DFT results

| Crystal | Space group | Theory | Remark | Formation energy [eV/atom] |
|---|---|---|---|---|
| ordered NbS1.5Se0.5 | P3m1 | r2SCAN meta-GGA | doubtful: it includes the strain energy of another functional's geometry | -1.11 |
| TaSTe | R3m | rVV10 | - | -0.67 |
| CdZnGa4O8 | F-43m | DFT (PBEsol) | - | -1.80 |
| Os4Li3Si3 | C2/m | DFT-LDA | - | -0.11 |
| Nb2S5 | Cmmm | rSCAN | doubtful: it includes the strain energy of another functional's geometry | -0.68 |
| ordered PbTi0.5Hf0.5O3 | Pmm2 | TPSS | doubtful: it includes the strain energy of another functional's geometry | -2.49 |
| CrTiWN3 | P3m1 | DFT (PBE) | doubtful | -0.62 |
| Sc2O2Te | I4/mmm | SevenNet-0 (machine-learned potential) | - | -2.79 |